Formula  System  Theory  Remark  Peak energy of the proposed pathway relative to the adsorbed products at infinite separation [eV]
dissociation of adsorbed SiH3CH3 into adsorbed SiH2CH3 and H on the Nb-covered, Si-terminated NbSi2(10-12) surface (16.9 Nb nm⁻²)  1.53 nm² cell  optB88-vdW//rev-vdW-DF2  the same calculation in rev-vdW-DF2 missed its lab check on clean surfaces' barriers; the surface itself rearranges; the layer rearranges into a lower form than its reference; an adsorbed state may be short-lived; the layer is metastable; no saddle, as the path falls straight to the products  1.05